{"formula": "K₂Al₂S₃Te", "sg": "C2, No. 5", "xc": "MGGAC", "calculated minimum vertical band gap [eV]": 4.748}
{"formula": "Ga₂Al₂NP₃", "sg": "Cm, No. 8", "case": "+2% biaxial strain in the (100) plane", "xc": "DD-RSH-CAM", "calculated minimum vertical band gap [eV]": 1.241}